DFT results

When triclinic KLiBe₂F₆ (space group P1, #1) is calculated with r2SCAN+rVV10, the cell volume per atom is 12.6 Å^3/atom. We ran r2SCAN on Li2IrPd (space group P-6m2) and found that its cell volume per atom is 13.4 Å^3/atom. We ran r2SCAN on hexagonal NaTaO₂ (space group P6₃/mmc, #194) and found that its average electron effective mass is 1.34 mₑ. When CePdBi (space group F-43m) is calculated with r2SCAN+rVV10, the heat of formation is -1.00 eV per atom.